Calculated properties

Crystal & Symmetry & Case & observed & Functional & Remark & Result \\
\hline
HgCd2Te2Se & I-4m2 & wavelength: 850, thickness: 600, diameter: 5, bias: 1.2, gap: HSE06, bands: hse06, hole mobility: 27 & - & a device simulation on DFT inputs & with an input set by hand & hole mobility in the photodiode 27.0 cm² V⁻¹ s⁻¹ \\
Mg2HgZn2Se5 & I-4m2, #119 & - & - & r2SCAN meta-GGA & - & r2SCAN high-frequency relative permittivity 6.04 \\
Ca2HgZnS4 & I-42m, #121 & - & - & r2SCAN+rVV10 & - & theoretical VBM–CBM gap 1.87 eV \\
CaScO(BO3) & Pnma & - & - & r2SCAN meta-GGA & - & net magnetization 0.00 μB/atom \\
Ti4BN2 & Cmcm, #63 & spin-orbit: if heavy & - & isotropic Eliashberg theory in r2SCAN & - & isotropic Eliashberg Tc 0.7 K \\
CaNd6Se8 & Fm-3m, #225 & - & - & r2SCAN meta-GGA & - & volume per atom 28.1 Å³/atom \\
ZrAsSe & P4/nmm & - & - & r2SCAN meta-GGA & - & net magnetization 0.00 μB/atom \\
LiSmSn & P63mc, #186 & - & - & r2SCAN meta-GGA & - & volume per atom 24.4 Å³/atom \\
K2Sn2S5 & C2/c & - & - & r2SCAN+rVV10 & - & G 17 GPa; E-modulus 43 GPa \\
Cu2BeSnTe4 & I-4, #82 & temperature: 300, mass of: Be, mass: 65.4 & - & Boltzmann equation in r2SCAN+rVV10, with Be's mass set to 65.4 & - & off-diagonal share of the phonon thermal conductivity at room temperature from r2SCAN Boltzmann transport with one atomic species assigned a different mass 0.83 %; relative weight of four-phonon processes in the scattering of heat-conducting phonons at room temperature after changing the mass of one atomic species (r2SCAN Boltzmann transport) 13.6 %; phonon mean free path at 50% cumulative lattice thermal conductivity at room temperature (BTE, r2SCAN, one element's mass changed) 118.3 nm; lattice thermal conductivity along the a axis at room temperature from the Boltzmann transport equation in r2SCAN with the atomic mass of one element changed 9.65 W/mK; phonon thermal conductivity along the b axis at room temperature from r²SCAN Boltzmann transport calculations with the mass of one atomic species modified 9.65 W/mK; r²SCAN Boltzmann transport lattice thermal conductivity κ_lat along c at room temperature with an artificial mass for one element 8.41 W/mK \\
Nb12GaSn3 & Pmmm, #47 & - & - & r2SCAN meta-GGA & - & net transport spin polarization along the majority-spin direction 0.00 %; ωp,min over all directions 2.98 eV; largest principal plasma frequency 3.09 eV; resistivity–MFP product 12.2 10⁻¹⁶ Ω m²; ρλ along the best axis 11.7 10⁻¹⁶ Ω m²; resistivity–mean free path product along the least favorable axis 12.6 10⁻¹⁶ Ω m² \\
CoAsS & P213, #198 & - & - & r2SCAN, without spin-orbit coupling, averaged at 300 K, over all directions & - & average hole effective mass 0.566 mₑ \\
La2ZnO4 & Pnma, #62 & - & - & r2SCANh, of the electrons alone, at long wavelengths & - & birefringence magnitude 0.028; refractive index 1.911 \\
BaMnSe2 & Pnma, #62 & - & - & r2SCAN+rVV10 & - & formation energy from the elements -1.68 eV per atom \\
Cu2SiTe3 & Cc & - & - & r2SCAN+rVV10 & - & volume per atom 25.6 Å³/atom \\
wadeite (K2ZrSi3O9) & - & - & formation enthalpy = -4569.9 kJ/mol, or -3.1576 eV/atom (wadeite, 298 K, drop-solution calorimetry) & r2SCAN meta-GGA & - & formation energy from the elements -3.06 eV per atom \\